Calculated properties

Q: What does HSE06 give for a Br substitutional on I (Br_{I}) in a sheet of zinc iodide (ZnI2) (1 of 24 replaced)?
A: The calculated largest spacing between adjacent energy levels near the Fermi level is 3.880 eV and the calculated E_gap (HOMO-LUMO) is 3.880 eV.

Q: What does PBE+D3(BJ) give for I8Pb3Sn [No. 10] (remark: without LO-TO splitting)?
A: The highest phonon wavenumber at q = 0 (without LO–TO splitting) is 129 cm⁻¹.

Task: estimate the LDA result for an ultrathin sheet of BrFeMnP [No. 25] (2 monolayers).
Answer: electronic DOS in a window of about ±0.2 eV centered on the Fermi energy 0.740 states/eV per atom, spin polarisation in the vicinity of the Fermi level 32.64 % and largest local spin magnetic moment μ_spin 2.621 μ_B

Q: What does r2SCAN give for a (001) slab of aluminum nitride (AlN) [No. 225] (d_slab = 6.1 Å)?
A: The electron affinity (EA) is 1.33 eV.
Experimentally, AlN (P63mc) has an electron affinity of 1.9 eV.

Q: What does r²SCAN+D3(BJ) give for an As substitutional on Se (As_{Se}) in MoSSe [No. 187] (1 of 8 replaced)?
A: The a is 3.232 angstrom, the unit cell dimension c is 12.64 angstrom, the average of the 3 shortest interatomic distances from the doping site is 2.528 angstrom and the relative change in volume per atom is -0.369 %.

Task: estimate the optB88-vdW result for vanadyl arsenate (VAsO5) [No. 31] (remark: doubtful: it includes the strain energy of another functional's geometry).
Answer: E_form -1.66 eV atom⁻¹

Q: What does PBE+D3(BJ) give for a (11-20) slab of ordered Ga0.5Al0.5Sb [No. 160] (d_slab = 8.8 Å)?
A: The ionisation energy is 4.61 eV.

Task: estimate the PBE+D3(BJ) result for Se4TaTi [No. 187].
Answer: electronic DOS in a window of about ±0.4 eV centered on the Fermi energy 0.607 states/eV per atom